{"compound": "In2PSb", "space_group": "P3m1", "method": "PBEsol", "lowest optical phonon frequency at Γ (imaginary shown as negative) [cm^-1]": 23.76, "lattice thermal conductivity at room temperature, averaged over x, y and z [W/(m K)]": 6.062, "in-plane (⊥ c) lattice thermal conductivity at room temperature [W/(m K)]": 7.346, "directionally averaged lattice thermal conductivity at room temperature without isotope scattering [W/(m K)]": 6.079}
{"compound": "Ta5Fe", "space_group": "Cmmm", "method": "HSE06", "lowest optical phonon frequency at Γ (imaginary shown as negative) [cm^-1]": 108.8}
{"compound": "ZrTiGe2O8", "space_group": "C222", "method": "PBEsol", "lowest optical phonon frequency at Γ (imaginary shown as negative) [cm^-1]": 118.1, "lattice thermal conductivity at room temperature, averaged over x, y and z [W/(m K)]": 10.67, "directionally averaged lattice thermal conductivity at room temperature without isotope scattering [W/(m K)]": 10.78}
{"compound": "Ta3N", "space_group": "P-6m2", "method": "HSE06", "lowest optical phonon frequency at Γ (imaginary shown as negative) [cm^-1]": -75.21}
{"compound": "R-13 (CClF3)", "space_group": "Cmc2_1", "system": "at 4 GPa", "method": "r2SCAN+D3(BJ)", "lowest optical phonon frequency at Γ (imaginary shown as negative) [cm^-1]": 55.67}
{"compound": "FeAgI4", "space_group": "I-4", "method": "MACE-MPA-0 (machine-learned potential)", "remark": "not the ground state", "lowest optical phonon frequency at Γ (imaginary shown as negative) [cm^-1]": 25.60}
{"compound": "cubic zirconium monocarbide", "system": "-1% uniaxial strain along [111]", "method": "CHGNet 0.3.0 (machine-learned potential)", "lowest optical phonon frequency at Γ (imaginary shown as negative) [cm^-1]": 317.4}
{"compound": "MoSbAs", "space_group": "C2/m", "method": "r2SCAN", "lowest optical phonon frequency at Γ (imaginary shown as negative) [cm^-1]": 103.4}